Calculated properties

We ran ωB97M-V/C-PCM//B3LYP-D4 on the aqueous oxidation of the In-As bond of In(OH)2(H2O)-AsH2 (a cluster model of InAs) by HO2⁻ (3 further explicit waters, etchant at 1 mol/L, multistep oxidation) (remark: this method missed its lab check; includes the metal's uptake of water; the metal may hold too few waters) and found that its relative Gibbs energy of the pre-reactive complex (25 °C, separated reactants as zero) is -59.4 kJ/mol, its Gibbs energy of the intermediate relative to the separated reactants (with the bond whole and no new group other than water on the metal after the oxidant has split, 25 °C) is -290.8 kJ/mol, its Gibbs free energy of TS2 (In–As bond cleavage) relative to the separated reactants at 25 °C is -271.5 kJ/mol and its ΔG_PC relative to isolated reactants (T = 25 °C) is -314.8 kJ/mol. We ran transition-state theory on optB88-vdW//r2SCAN+rVV10 on the reaction HfCl4 → HfCl3* + Cl* at a full inhibitor layer of hexanethiol (bound by HexSH → C6H13S* + ½ H2; 6.1 per nm²) on W (110), bare (in-plane cell area 1.48 nm², pressure of the gas 10 Pa) (remark: not checked against measurements; a higher saddle may lie on the way; from a constrained structure, not a true saddle; the inhibitors move aside, over an unknown barrier; the top may be a constrained point on the way into the layer; with estimated vibrations) and found that its log10[k(250 °C)/s⁻¹] for the adsorbed precursor state reacting is -8.7. When a surface O atom (bonded to 2 Ti; 0.9 Å below the surface's top heavy atom; one of 6 alike) of fluorinated anatase TiO2(001), with 4.7 terminal F per nm² is calculated with PBEsol ΔSCF on r2SCAN+rVV10 geometries (remark: its lab check passed, but had no case like this; the real surface's full reconstruction is left out), the O 1s XPS binding energy on the vacuum scale with single-line experimental calibration is 536.76 eV and the O 1s chemical shift referenced to the substrate's own O 1s line is 0.16 eV. We ran HSE06 on interstitial C in beta-Ga2O3 (C2/m) (net spin 0 μB at charge +2 and 1 μB at charge +1) (remark: one charge is never the lowest (negative U); the host also self-traps holes; such values missed their lab check) and found that its full width at half maximum of the emission band at 0 K for hole capture at charge +1 is 0.63 eV. We ran LC-ωPBE-D3(BJ)/SMD//B3LYP-D4 on the oxidation of the silicon model compound SiH2(SiH3)–H at the Si–H bond with AcOOH in water (extra explicit H2O: 3, etchant: 1 M, path: alternative to the lowest found, mechanism: one-step oxidation) (remark: this method missed its lab check) and found that its Gibbs free energy barrier at 25 °C (largest rise from the reactants or any preceding minimum) is 172.8 kJ/mol. When the reaction SiHCH2CHCH2* → SiCH2CHCH2* + H* on Ni-terminated δ-Ni2Si(100) (axes b < a < c) is calculated with harmonic transition-state theory on optB88-vdW//rev-vdW-DF2 (remark: the same calculation in rev-vdW-DF2 missed its lab check on barriers), the log10 of the forward rate constant in s⁻¹ at 200 °C is 10.5, the log10 of the forward rate constant in s⁻¹ at 300 °C is 11.1, the log10 of the forward rate constant in s⁻¹ at 400 °C is 11.5 and the log10 of the backward rate constant in site⁻¹ s⁻¹ at 300 °C and unit coverages is 10.4. We ran HSE06 on silicon-site manganese in beta-trisilicon tetranitride (ground-state structure at each charge state q) (remark: the supercell may bias an open shell's anisotropy; not checked against measurements) and found that its algebraically smallest eigenvalue of P_ij, the elastic dipole tensor, in the 0 charge state (positive if the crystal expands) is 3.1 eV, its second-largest principal component of the elastic dipole tensor for charge state 0 (positive if the defect expands the lattice) is 4.6 eV and its largest principal value of the elastic dipole tensor in charge state 0 (positive for lattice expansion) is 13.6 eV. When an isolated pair of neutral B and Cs atoms (lowest electronic state found, head-on collision, by centre-of-mass energy) is calculated with scalar-relativistic LDA (remark: not checked against measurements; the basis may hold a barely bound electron too tightly), the r_min(E = 1000 eV) is 0.4144 Å. When the gas-phase electron–CuCl(NH3) collision process yielding the Cu(NH3)⁺ fragment ion, a neutral Cl atom and 2 free electrons is calculated with B2GP-PLYP-D3(BJ)//ωB97X-D3(BJ) (remark: not checked against measurements), the thermodynamic threshold energy at 0 K is 10.74 eV. When an O atom (bonded to 2 Ga and 2 Zn; to 2 Ga and 1 Zn without the defect; 2.74 Å from the defect) at interstitial H (charge -1; as H on metal; nearest metals Ga at 1.6 Å, Zn at 3.0 Å, In at 3.0 Å, Zn at 3.1 Å and Ga at 3.2 Å) in amorphous InGaZnO4 cooled from the melt at 270 K/ps is calculated with r2SCAN (remark: such values missed their lab check; a learned potential made the glass; usually not the lowest form at this charge; includes a lasting rearrangement of the glass), the nuclear quadrupole coupling constant C_Q of ¹⁷O is -3.08 MHz and the EFG tensor asymmetry is 0.89. When the reaction of H2SO4 with Si(OSiH3)2(OH)–OSiH3 (model compound for SiO2) that cleaves the Si–O linkage in aqueous solution (associative mechanism, 3 additional explicit waters, preformed etchant complex at 1 mol/L) is calculated with ωB97M-V/SMD//B3LYP-D4 (remark: this method missed its lab check; in ωB97M-V/SMD it lies below a neighboring minimum, so is no barrier from that side), the Gibbs free energy of TS2 (Si–O bond cleavage) relative to the separated reactants at 25 °C is 66.9 kJ/mol. When gaseous Mo(allyl)⁻ (quintet, anion of: (allyl)molybdenum) is calculated with ωB97M-V//ωB97X-D3(BJ) (remark: a ground state's spin is unsure), the quintet → septet electronic energy change ΔE_el is 0.20 eV. We ran HSE06 on r2SCAN geometries on an O atom (neighbours Zn at 1.91 Å (which has 5 O), Zn at 1.96 Å (4 O), In at 2.06 Å (5 O); 2.45 Å from the defect) at interstitial H (charge 0; as H on metal; nearest metals Zn at 1.7 Å, Zn at 2.0 Å, Zn at 3.0 Å, Zn at 3.2 Å and In at 3.3 Å) in amorphous In-Ga-Zn oxide (In:Ga:Zn = 1:1:4) (remark: a learned potential made the glass; the structure isn't a minimum in HSE06; this form is never the stable one in HSE06) and found that its Fermi contact coupling A_iso of ¹⁷O is -33.3 MHz, its ¹⁷O hyperfine coupling A_xx (smallest-magnitude principal value) is -20.6 MHz, its ¹⁷O hyperfine coupling A_yy (intermediate-magnitude principal value) is -20.9 MHz and its ¹⁷O HFC tensor principal value of greatest magnitude is -58.5 MHz. We ran rev-vdW-DF2 on *SiF2(CH3)2 → *SiF(CH3)2 + *F over Ru(0001) (remark: not checked against measurements) and found that its energy of reaction with all species adsorbed separately is 0.33 eV. When the gas-phase reaction SbBr3 → SbBr2 + Br is calculated with a collision-limit estimate on r2SCAN-D4//PBE0-D3(BJ) (remark: not checked against measurements), the log10 of the upper-bound first-order rate constant (s⁻¹) in the high-pressure limit at 200 °C is -12.9, the log10 of the upper-bound first-order rate constant (s⁻¹) in the high-pressure limit at 300 °C is -7.7 and the log10 of the upper-bound first-order rate constant (s⁻¹) in the high-pressure limit at 400 °C is -4.0. When the aqueous cleavage of the Si-H bond of Si(OSiH3)(SiH3)(OH)-H (a cluster model of silicon with oxygen) by water (neat H₂O, associative path, 3 added explicit H₂O) is calculated with PBE0-D3(BJ)/SMD//B3LYP-D4 (remark: this method missed its lab check; the change with temperature is unreliable), the log10(k_Eyring/s⁻¹) per bond at 80 °C in pure water is -0.5 and the log10(k_Eyring/s⁻¹) per bond at 160 °C in pure water is 0.3. We ran r2SCAN-D4//ωB97X-D3(BJ) on the gas-phase dissociative electron attachment e⁻ + AlH2(NHMe) → AlH(NHMe)⁻ + H (remark: not checked against measurements) and found that its thermodynamic threshold energy at 0 K is 2.60 eV. When an O atom (bonded to H and C) of gaseous isopropanol (iPrOH) (one molecule in free space) is calculated with PBEsol ΔSCF on r2SCAN+rVV10 geometries, the O 1s XPS binding energy on the vacuum scale with single-line experimental calibration is 538.56 eV and the ΔE_B(O 1s) relative to O bound to 2 H in H2O(g) is -1.34 eV. We ran HSE06 on an adatom of C on free-standing monolayer 2H-WS2 (remark: the same atoms are lower as another defect; such values missed their lab check) and found that its ε(+1/+2) − E_v is -0.40 eV, its E_c − ε(+1/+2) is 2.76 eV, its ε(+2/+1) vs. vacuum is -6.51 eV, its ε(0/+1) − E_v is 1.02 eV, its E_c − ε(0/+1) is 1.34 eV and its ε(+1/0) vs. vacuum is -5.09 eV. We ran ωB97M-V/SMD//B3LYP-D4 on the H3PO4-assisted Si-O hydrolysis step in aqueous etching of SiO2 (modeled by the Si(OSiH3)(OH)2-OSiH3 cluster) (3 additional explicit H₂O, etchant at 1 mol L⁻¹, associative reaction path) (remark: this method missed its lab check) and found that its ΔE_el(separated reactants → reactant complex) is -44.9 kJ/mol, its E_el(TS1) − E_el(separated reactants) for Si–O bond formation with H transfer is -3.1 kJ/mol, its ΔE_elec of the first intermediate (adduct) vs. separated reactants is -16.5 kJ/mol, its E_el(TS2, 2 H transfers) − E_el(separated reactants) is 16.5 kJ/mol, its electronic energy ΔE of intermediate 2 (adduct) referenced to the free reactants is 6.5 kJ/mol and its ΔE_el(TS3, Si–O cleavage + H transfer) vs. separated reactants is 15.0 kJ/mol. When one H2 molecule on free-standing monolayer h-BN with a single B vacancy is calculated with RPBE-D3(0) on r2SCAN+rVV10 geometries (remark: r2SCAN+rVV10 missed its lab check on the few such cases measured; one such state, which may not be the lowest), the energy relative to the free gas (dissociated and chemisorbed) is -5.14 eV. When an O-vacancy defect with NH added, near the a-HfO2/a-In2O3 heterointerface (a-HfO2 side of interface 1, d = 2.0 Å) is calculated with r2SCAN (remark: one site in one model; a metastable level in HSE06; the passivant doesn't stay bonded at the defect; includes a wider rearrangement of the stack; the same calculation in HSE06 missed its lab check), the E_t − E_v (+4/+3), a-In2O3 is 1.01 eV and the E_t − E_v (+3/+2), a-In2O3 is 0.98 eV. When the gas-phase dissociation CF3CH2I → CF3CH2 + I (parent molecule: 1,1,1-trifluoro-2-iodoethane) is calculated with B2GP-PLYP-D3(BJ)//ωB97X-D3(BJ) (remark: not checked against measurements), the energy required to break the bond at T = 0 K is 2.24 eV. We ran HSE06 on nitrogen-site carbon in wurtzite aluminium nitride (P63mc) (charge 0, spin 1/2, about Cs symmetry, nucleus: N with 4 Al at 1.89 to 1.92 Å, 3.01 Å from the atom with the most spin, mean of 2 alike) and found that its ¹⁴N principal hyperfine coupling constant (smallest in magnitude) is 2.84 MHz, its principal component of A(¹⁴N) with the second-largest magnitude is 2.90 MHz, its principal ¹⁴N hyperfine coupling constant of largest magnitude is 11.0 MHz and its core-polarization contribution to the ¹⁴N isotropic hyperfine coupling constant is -2.56 MHz.